SrCaPd2P2 (Pmm2) by DFT-LDA (remark: doubtful: it includes the strain energy of another functional's geometry) -> E_mix (ref. CaPdP and SrPdP, both Pmc21) 12.23 meV atom⁻¹